A vacancy on the Si sublattice (V_Si) in GeSi₂As₃ (space group C2/m, #12) (site 4i at 0.26 0 0.71) was studied in r²SCAN+rVV10 with HSE06 band edges (remark: further charges may be stable), where its full width at half maximum of the emission band at 300 K for electron capture at charge 0 equals 0.20 eV.
K on Ba's site in BaCa(CO3)2 (space group P321) was studied in r²SCAN with HSE06 band edges (remark: further charges may be stable), where its full width at half maximum of the emission band at 300 K for electron capture at charge 0 equals 0.71 eV.